Calculated properties

Calculations on CaPt2 (P63/mmc) with r2SCAN yield a reflectance at 450 nm of 50 %, a reflectance at 550 nm of 52 %, a reflectance at 633 nm of 59 % and a reflectance at 650 nm of 60 %.
Calculations on LaRh2Si2 (P4/nmm) with r2SCAN yield a reflectance at 450 nm of 44 %, a reflectance at 550 nm of 43 %, a reflectance at 633 nm of 52 % and a reflectance at 650 nm of 53 %.